formula	case	functional	remark	result
amorphous tin zinc oxide (Sn:Zn = 1:1 in atomic ratio) with interstitial hydrogen	N = 155 atoms, sample 1	HISS + transition-state theory with r²SCAN prefactors	a learned potential made the glass; the activation energy is too high, to judge by measurements on In-Ga-Zn oxides	diffusion activation energy of the defect (charge state +1, 100–400 °C) 1.51 eV; log10 of the diffusion prefactor in cm²/s (charge +1, 100 to 400 °C) -0.9
H interstitial in low-density amorphous InGaZnO4 (5.24 g/cm³)	N = 168 atoms, sample 2	r²SCAN + transition-state theory	a learned potential made the glass; the activation energy is too high, to judge by measurements	diffusion activation energy of the defect (charge state +1, 100–400 °C) 0.83 eV
H interstitial in amorphous In-Ga-Zn-O (In:Ga:Zn = 2:2:1)	N = 168 atoms, sample 7	HISS + transition-state theory with r²SCAN prefactors	a learned potential made the glass; the activation energy is too high, to judge by measurements	diffusion activation energy of the defect (charge state +1, 100–400 °C) 1.11 eV; log10 of the diffusion prefactor in cm²/s (charge +1, 100 to 400 °C) -1.8